| Crystal | Symmetry | measured | Theory | Longitudinal sound velocity [km s⁻¹] | Transverse speed of sound [km s⁻¹] | Debye temperature θD [K] |
|---|---|---|---|---|---|---|
| rock-salt HfN | Fm-3m | Debye temperature 421 K (B1, calorimetric, computed per mole of metal atoms, not per mole of all atoms, low-temperature specific heat) | SCAN | 6.06 | 3.41 | 494 |
| fcc Ir | - | longitudinal speed of sound 5285 m/s (polycrystal, 293 K), transverse speed of sound 3050 m/s (fcc), Debye temperature 420 K (calorimetric, limit T to 0 K) | LAK | 5.36 | 3.19 | 429 |
| type-II clathrate Na3Si17 | - | Debye temperature 575 K (type-II clathrate, calorimetric, heat capacity) | MS2 | 8.30 | 4.81 | 588 |
| A15 Nb3Au | - | Debye temperature 280 K (A15, calorimetric) | r2SCAN+D3 | 5.04 | 2.50 | 314 |